With PET-MAD-S 1.6 (machine-learned potential), we obtain for HfZrTiN3 (space group P3m1, trigonal) (+1.2% biaxial strain parallel to (0001)) an energy difference ΔE with respect to the unstrained lattice of 3.731 meV atom⁻¹ and an avg. in-plane stress (+ = tension) of 4.436 GPa.